Simulation summary

With LAK ΔSCF on r2SCAN geometries, we obtain for a Ga atom (with a share of the trapped electrons; neighbours O at 1.86, 1.88 and 1.98 Å; nearest metal Ga at 2.38 Å; 1.7 Å from the defect) at an O vacancy with one H 3.9 Å away (charge -1; as H on metal; the missing O was bonded to 2 Ga and 2 Zn; the metals nearest to the vacant site are Ga at 1.4 Å, Ga at 1.7 Å, Ga at 2.1 Å, Ga at 3.0 Å and Ga at 3.6 Å) in amorphous Ga-Zn mixed oxide with a molar Ga-to-Zn ratio of 5:1 (remark: not checked against measurements; a learned potential made the glass; metals trap two of the electrons; without the cell's charged background, about 0.2 eV higher per unit of positive charge) a Ga 2p BE shift vs. mean Ga BE of the defect-free film of -0.54 eV.
With HISS + transition-state theory with a kT/h prefactor, we obtain for near-interface oxygen vacancy in a-La$_{2}$O$_{3}$/a-SiO$_{2}$ (0.3 Å into the amorphous SiO2 from interface 1, total charge 0, reaction: the O vacancy + H2 → 2 H on its cations) (remark: one path at one site in one model; may include a change elsewhere in the stack; not checked against measurements) a zero-point-corrected log10 of the reverse reaction rate in s⁻¹ at 125 °C of -2.2 and a zero-point-corrected log10 of the reverse reaction rate in s⁻¹ at 400 °C of 4.2.
With r2SCAN+rVV10, we obtain for a Si3≡Si• dangling bond near the HfO$_{2}$/Si(001) interface (0.6 Å into the Si from interface 1, the upper (001) face of Si against HfO2, total charge 0, reaction: Si• + HCl → Si-Cl + H) (remark: one path at one site in one model; the bonds that change differ from those named; the released atom ends up bonded, not free; not checked against measurements) an initial-state energy on the reaction path, measured from the bare neutral dangling bond and isolated HCl of 0.76 eV and an E$_{FS}$ − E(DB⁰) − E(HCl, gas) of -0.65 eV.
With r2SCAN+rVV10, we obtain for the reaction Al-O + HCl → Al-Cl + H-O of one molecule with one Al-O bond in Zr$_{2}$Al$_{2}$O$_{7}$ glass (one 1.74 Å Al–O bond chosen for a low transition state, attacked Al bonded to 4 O, leaving O bonded to 2 Al and 1 Zr at 115° and 129° to the bond, in the product) (remark: a learned potential made the glass; other bonds change too; the molecule splits at another bond first; the attacked bond doesn't fully break) an Al–O distance for the scissile bond (attacked to departing atom) of 1.87 angstrom, an internuclear distance r between the attacked aluminum and the chlorine of the attacking molecule of 2.41 angstrom, a distance between the Cl of the molecule and the transferred H of 2.41 angstrom and an O(leaving)–H(transferred) distance of 1.00 angstrom.
With HSE06 + one-dimensional multiphonon theory, we obtain for Al on Sn's site in rutile SnO2 (space group P42/mnm) (net spin 2 μB at charge +1 and 1 μB at charge 0) (remark: from an extrapolated curve; such values missed their lab check badly, and real capture can be far faster) a direct multiphonon hole capture cross-section at 300 K, charge state 0 of 3e-17 cm², a direct multiphonon hole capture cross-section at 150 K, charge state 0 of 1.8e-18 cm², a direct multiphonon hole capture cross-section at 450 K, charge state 0 of 1.1e-16 cm², a hole capture coefficient C$_{p}$ at 300 K by direct multiphonon capture, initial charge state 0 of 3e-10 cm³/s and an E$_{a}$ of the hole-capture cross-section σ$_{p}$(T) around 300 K (initial charge state q = 0) of 0.09 eV.
With RPBE ΔSCF on r2SCAN+rVV10 geometries, we obtain for a C atom (in C3H8N; bonded to 3 H and C) of reacted Zr(NEtMe)4 (split into C9H24N3Zr (on Mo and O) and C3H8N (on Mo)) on p(2×1)-O/Mo(110) (0.5 ML, threefold hollow) (0.55 nm⁻² coverage) (remark: its lab check passed, but had no case like this; other products may be lower) a binding energy of the C 1s photoemission line (zero at the Fermi level, calibrated using one measured line) of 284.76 eV.
Calculations on Ga-site Co at an a-type TED in gallium(III) nitride (space group P6$_{3}$mc, No. 186) (Burgers vector 1/3⟨11-20⟩, line along [0001], glide plane (1-100), core structure: 8 ring, one defect per 10.4 Å of line) with HSE06 on r2SCAN geometries (remark: the same calculation in r2SCAN missed its lab check in Si; the clean core has a lower form, which was corrected for) yield a dislocation binding energy of the defect with charge -1, positive if attractive of 0.89 eV and a dislocation binding energy of the defect with charge 0, positive if attractive of 0.92 eV.
With r2SCAN, we obtain for an O atom (bonded to 2 In and 2 Zn; 3.04 Å from the defect) at an O vacancy holding one H (charge -1; as H on metal; the missing O was bonded to 3 In and 1 Zn; nearest metals In at 1.7 Å, Zn at 1.7 Å, In at 2.1 Å, In at 2.5 Å and Ga at 3.6 Å) in amorphous InGaZnO4 (remark: such values missed their lab check; a learned potential made the glass; it may ionize in a larger cell; metals trap two of the electrons, and in HSE06 such forms are almost never as stable as charge +1) a ¹⁷O NMR quadrupolar coupling parameter C_Q of 3.09 MHz and an EFG tensor asymmetry of 0.83.
Calculations on the transition state in the aqueous oxidation of the Ge-Ge bond of GeH2(GeH3)-GeH3 (a cluster model of germanium) by peracetic acid (3 further explicit waters, etchant at 1 mol/L, one-step oxidation; at this point: 2 Ge-O bonds form, Ge-Ge breaks, O-O breaks and H transfer) with B3LYP-D4/C-PCM yield a Ge–Ge_LG distance (LG: leaving group) of 2.575 angstrom, an imaginary frequency magnitude of 517 cm-1, a length of the partially formed Ge-O bond of 2.397 angstrom and a bond angle between the attacking and departing groups of 59 deg.
Calculations on the bimolecular oxidative-addition reaction between Rh(CH$_{2}$CHCH$_{2}$)(CO)(g) and N$_{2}$H$_{4}$(g) producing Rh(CH$_{2}$CHCH$_{2}$)(NH$_{2}$)$_{2}$(CO)(g) with CCSD(T)//ωB97X-D3(BJ) (remark: the same calculation in ωB97M-V missed its lab check on activation energies; spin-contaminated; its basis overbinds saddles with such heavy atoms, so the barrier is probably too low) yield a ΔH‡(298 K) relative to separated reactants on the singlet surface of 36.4 kJ/mol.
Calculations on the Σ9 (221)[1$\bar{1}$0] symmetric tilt GB in fcc Al with substitutional Bi (1 Bi per 0.48 nm² of GB, tension ⊥ GB, 0 K, fixed lateral cell, 80-site bicrystal, min. lateral size 5.6 Å, GB–GB distance 14 Å) with RPBE (remark: not checked against measurements; a rearranged structure's, as it gave way in part first, so it may depend much on the loading steps; usually a few % past an instability) yield an ideal tensile strength (ITS, max. normal stress) of 7.3 GPa.
With HSE06 ΔSCF, we obtain for an O atom (bonded to 3 Al at 1.72 to 1.88 Å and 1 Zn at 2.08 Å; 2.4 Å from the defect's centre; 2.0 Å into the amorphous Al2O3 from the interface) at an O vacancy (charge +2; 0.1 Å into the amorphous Al2O3 from the interface) in a stack of amorphous Al2O3 on amorphous InGaZn4O7 (remark: atoms' shifts narrowly missed their lab check; one small model of the interface; includes a wider rearrangement of the stack) an oxygen 1s binding energy minus its average over the interior of the amorphous Al$_{2}$O$_{3}$ lacking the defect of 0.87 eV.